Ag2ZnSiTe4 in I-4 was studied in strained cells' levels (r2SCAN, without spin-orbit coupling), where its deformation potential E_def of the valence band equals 2.4 eV.
Within DFT-r2SCAN, Nb2OsH2 in I4/mmm is found to have a bulk modulus B of 232 GPa.